{"formula": "intermetallic VWPd₄", "sg": "P4/mmm, No. 123", "case": "(110) surface plane, 7.7 Å thick", "xc": "r²SCAN+rVV10", "density of states within about 0.2 eV of the Fermi level [states/eV per atom]": 0.921}